{"compound": "S2Sn", "space_group": "I41/amd, No. 141", "method": "rSCAN", "calculated widest DOS gap near the Fermi level E_F [eV]": 1.451, "calculated highest occupied to lowest unoccupied eigenvalue gap [eV]": 1.451, "measured": "S2Sn (P-3m1): band gap = 2.28 eV (single crystal, 300 K, indirect, XPS and IPES)"}
{"compound": "ordered Sn0.125Si0.375Ge0.5", "space_group": "P-43m, No. 215", "system": "neutral Si self-interstitial (Si_i), relative to the pure elements, supercell of 32 atoms", "method": "PET-OMat-S (machine-learned potential)", "energy of formation [eV]": 3.16}
{"compound": "GeS2", "space_group": "P42/nmc, No. 137", "method": "PBEsol+D3", "average electron effective mass [m₀]": 0.20}
{"compound": "SiSn", "space_group": "Pmma", "system": "(001) surface, 18.3 Å film, hydrogen-capped", "method": "HSE06", "calculated energy gap [eV]": 0.70}
{"compound": "zinc-blende GaN", "space_group": "F-43m", "system": "(110) surface, 6.4 Å film", "method": "r2SCAN", "EA [eV]": 3.98, "measured": "GaN (P63mc): electron affinity = 4.1 eV"}
{"compound": "ordered AlP0.5As0.5(11-20) surface", "space_group": "P3m1, No. 156", "system": "5.9-Å-thick slab", "method": "PBEsol", "calculated energy gap [eV]": 1.06}
{"compound": "θ-Al2O3(001) surface", "system": "21.9-Å-thick slab", "method": "SevenNet-0 (machine-learned potential)", "surface energy [J m⁻²]": 1.32, "measured": "Al2O3 (phase not stated): mean surface energy = 0.905 J/m² (face)"}
{"compound": "Fe3Mn3Si2", "space_group": "R3m, No. 160", "system": "Sb at the Si position (Sb_Si) (next to 6 Fe and 2 Mn), 1 of 8 replaced", "method": "PBE", "remark": "doubtful", "lattice constant a [Å]": 3.997, "length of lattice vector c [Å]": 19.64, "avg. dopant–NN distance (8 neighbors) [Å]": 2.538, "relative variation of the volume per atom [%]": 2.940}
{"compound": "AlLiS2", "space_group": "R3m, No. 160", "system": "Sn at the Al position (Sn_Al), 1 of 7 replaced", "method": "PW91", "calculated widest DOS gap near the Fermi level E_F [eV]": 1.209, "calculated highest occupied to lowest unoccupied eigenvalue gap [eV]": 0.057}
{"compound": "GeBi2Te4", "system": "Br substituting for Te (next to 6 Bi) in a sheet, under +3% of biaxial strain in its plane, 6.25% Br", "method": "r²SCAN+rVV10", "remark": "doubtful: the moment doesn't fit the electron count, so bands are partly filled on this k-mesh", "total spin moment m_s of the cell [Bohr magnetons]": 0.555, "maximum local spin moment [Bohr magnetons]": 0.045}
{"compound": "Sn2BiSb3Te8", "space_group": "Cm", "system": "sheet, 1 layer", "method": "rev-vdW-DF2", "VBM depth below vacuum [eV]": 5.12}
{"compound": "CSi3(11-20) surface", "space_group": "P3m1, No. 156", "system": "5.1-Å-thick slab", "method": "PBE", "surface energy [J m⁻²]": 0.90}